Simulation summary

* GaBiSe₃ in #11, (010)-oriented surface, d_slab = 3.9 Å: DFT (PBEsol) mean distance to the nearest neighbour 2.452 Å, distance between the film's outermost nuclei 3.250 Å, shortest distance between two atoms 2.337 Å
* AlZnFe₂ in #119, (100)-oriented surface, d_slab = 3.6 Å: DFT (r2SCAN) mean distance to the nearest neighbour 2.441 Å, distance between the film's outermost nuclei 3.383 Å, shortest distance between two atoms 2.361 Å
* InAg₃Mg₂ in #164, (10-10)-oriented surface, d_slab = 4.1 Å: DFT (r2SCAN) mean distance to the nearest neighbour 2.742 Å, distance between the film's outermost nuclei 2.681 Å, shortest distance between two atoms 2.672 Å
* MoTiSi₄ in #12, (110)-oriented surface, d_slab = 10.1 Å: DFT (r2SCAN) mean distance to the nearest neighbour 2.450 Å, distance between the film's outermost nuclei 8.979 Å, shortest distance between two atoms 2.367 Å
* InAl8 in I4/mmm, (001) surface, 8.0 Å film: DFT (r2SCAN) mean distance to the nearest neighbour 2.828 Å, distance between the film's outermost nuclei 6.779 Å, shortest distance between two atoms 2.806 Å
* SnAu₂BaSb in #119, (100)-oriented surface, d_slab = 9.4 Å: DFT (r2SCAN) mean distance to the nearest neighbour 2.901 Å, distance between the film's outermost nuclei 7.185 Å, shortest distance between two atoms 2.737 Å
* Al₃Cu₂NiZr₃ in #189, (10-10)-oriented surface, d_slab = 16.9 Å: DFT (r2SCAN) mean distance to the nearest neighbour 2.537 Å, distance between the film's outermost nuclei 15.51 Å, shortest distance between two atoms 2.466 Å
* BaCdAsF in P4/nmm, (100) surface, 13.1 Å film: DFT (PBEsol) mean distance to the nearest neighbour 2.633 Å, distance between the film's outermost nuclei 11.18 Å, shortest distance between two atoms 2.523 Å
* Pd₂Ti₃ in #123, (101)-oriented surface, d_slab = 11.2 Å: DFT (PBEsol) mean distance to the nearest neighbour 2.634 Å, distance between the film's outermost nuclei 10.72 Å, shortest distance between two atoms 2.453 Å
* In₂Y₃La, (110)-oriented film, thickness ≈ 9 Å, indexed as {10-10} in the underlying hexagonal cell, Ga substituted for the outermost In: DFT (PBEsol) mean distance to the nearest neighbour 2.973 Å, height between the outermost atoms 7.422 Å, distance from a replaced site to the nearest atom of the rest of the film 2.844 Å
* Ni₉Pt₂Mn, (0001)-oriented film, film thickness ~12 Å, {111}-oriented with respect to the parent cubic axes, Pd in place of the outermost Ni: DFT (PBEsol) mean distance to the nearest neighbour 2.512 Å, height between the outermost atoms 10.64 Å, distance from a replaced site to the nearest atom of the rest of the film 2.532 Å
* Ti₄N₃ in #139, (100)-oriented surface, d_slab = 6.3 Å: DFT (r2SCAN) mean distance to the nearest neighbour 2.036 Å, distance between the film's outermost nuclei 4.442 Å, shortest distance between two atoms 1.969 Å